Simulation summary

| compound | space group | system | functional | remark | result |
|---|---|---|---|---|---|
| ordered GaP0.5Sb0.5 | - | (11-20) slab, approximately 8 Å thick, with As on the outermost Sb sites | HSEsol | - | E_vac − E_VBM 5.6 eV |
| GaAlPAs | Pmm2 | neutral arsenic vacancy defect (Vac_As), cell size N_atoms = 32 | r²SCAN | - | total magnetization of the cell 0.988 Bohr magnetons; max. atomic spin moment ms 0.081 Bohr magnetons |
| HgGeN2 | P3m1 | lithium atom occupying a mercury lattice site (Li_Hg), dopant: Li, 25% | MS2 | - | electronic DOS in a window of about ±0.4 eV centered on the Fermi energy 0.235 states/eV per atom |
| Pt2Ni | P-3m1 | (0001) surface plane, 12.9 Å thick film | WC | - | net magnetization 0.5 μ_B/atom |
| CSi5 | Amm2 | - | AM05 | doubtful: it includes the strain energy of another functional's geometry | formation energy 0.3 eV per atom |
| cadmium indium selenide | I-42m | (101) surface plane, 10.6 Å thick film | PBE | - | electron affinity (EA) 4.7 eV |
| NiClI | R3m | two-dimensional crystal, number of layers: 2 | MS2 | - | max. atomic spin moment ms 1.520 Bohr magnetons |
| α-cristobalite-like carbon dioxide | - | (001) surface plane, 12.7 Å thick film | PBE | - | average nearest-neighbor distance ⟨dNN⟩ 1.347 Å; vertical distance between the film's topmost and bottommost nuclei 12.77 Å; smallest interatomic separation 1.185 Å |